First-principles data

[PBEsol+D3] Cd6SSe5 (P31m) (remark: doubtful: it includes the strain energy of another functional's geometry): ΔE_f = -0.5 eV atom⁻¹
[SCAN] LaYO3 (R-3) (remark: doubtful: it includes the strain energy of another functional's geometry): ΔE_f = -3.8 eV atom⁻¹
[PET-OMat-S (machine-learned potential)] SbAsP6 (R3): ΔE_f = 0.1 eV atom⁻¹
[mBEEF] MgZr2Pt (P4mm) (remark: doubtful: it includes the strain energy of another functional's geometry): ΔE_f = -0.6 eV atom⁻¹
[DFT (LDA)] Nb6Mn5Ru (Immm) (remark: doubtful: it includes the strain energy of another functional's geometry): ΔE_f = -0.1 eV atom⁻¹
[DFT-PBEsol] Ti2MoWCo6Pt6 (I-42m): ΔE_f = -0.3 eV atom⁻¹
[r2SCAN+rVV10] Ti4Ir2Co (R-3m): ΔE_f = -0.7 eV atom⁻¹
[rev-vdW-DF2] ordered Hf0.25Zr0.25Ti1.5Ge (Amm2) (remark: doubtful: it includes the strain energy of another functional's geometry): ΔE_f = -0.6 eV atom⁻¹
[DFT-r2SCAN] six-layer hexagonal BaRuO3: ΔE_f = -2.0 eV atom⁻¹
[MACE-MPA-0 (machine-learned potential)] GaTaO4 (Pna2_1): ΔE_f = -2.6 eV atom⁻¹
[PET-OMat-S (machine-learned potential)] ordered Ba0.5Sr0.5MgIn3 (C222): ΔE_f = -0.3 eV atom⁻¹
[DFT-HSE06] ordered K0.5Na0.5Li2AgI4 (Cm): ΔE_f = -1.2 eV atom⁻¹
[r2SCAN+rVV10] VCr5 (Cmmm) (remark: doubtful: it includes the strain energy of another functional's geometry): ΔE_f = 0.2 eV atom⁻¹
[r2SCAN+rVV10] Ge2O3 (R-3): ΔE_f = -1.7 eV atom⁻¹
[PET-OMAD-S (machine-learned potential)] La2CuSi2 (C2/m): ΔE_f = -0.7 eV atom⁻¹
[DFT-PBEsol] BaZrF6 (Cmme): ΔE_f = -3.9 eV atom⁻¹